{"compound": "hydroxylated (101) face of α-cristobalite SiO₂ with 4.9 OH nm⁻² present as single silanols", "system": "band of the symmetric C-H stretch of CH3 bonded to O (one mode per cell) at the reacting site after the step O-H* + Hf(MeCp)2Me(OMe) → O-Hf(MeCp)Me(OMe)* + MeCpH, simulation cell of 1.6 nm²", "method": "r2SCAN+rVV10", "remark": "not checked against measurements; the product may have lower forms", "out-of-plane IR intensity per cell [km/mol]": 1.7}